Simulation summary

With r2SCAN+U, we obtain for monoclinic iron oxyfluoride (P2_1/c, No. 14) a bulk modulus of 127 GPa.